Calculated properties

first transition state of Y-O bond breaking in the aqueous etching of Y2O3 by HCl (modeled with the Y(OH)F(H2O)-OY(OH)2(H2O) cluster), 3 further explicit waters, etchant at 1 mol/L, its parts already together, a path on which the metal first binds the new group; at this point: Y-Cl forms | B3LYP-D4/C-PCM | angle θ between the incipient bond and the bond to the leaving group (LG): 77 degrees